Computed values

galena (lead monosulfide), (110) surface, 12.7-Å-thick slab / HSE / computed band gap 1.8 eV; vs expt.: bulk PbS (cubic, Fm-3m): band gap = 0.41 eV (298 K)
anti-CdCl2-type Cs2O (R-3m), (11-20) surface, 4.1 Å film / optB88-vdW / ionization energy 2.3 eV
trigonal MgZn2S2Se (P3m1, no. 156), neutral Mg vacancy, 24-atom host supercell / GGA-PBE (remark: doubtful: the moment doesn't fit the electron count, so bands are partly filled on this k-mesh) / cell spin magnetic moment 1.288 Bohr magnetons / largest local magnetic moment (spin contribution) 0.144 Bohr magnetons
rhombohedral ordered InP0.5Sb0.5 (R3m, no. 160), substitutional As on the P site, substituted fraction x = 1/7 / GGA-PBEsol / D(E) averaged from about 0.4 eV below to about 0.4 eV above EF 0.079 states/eV per atom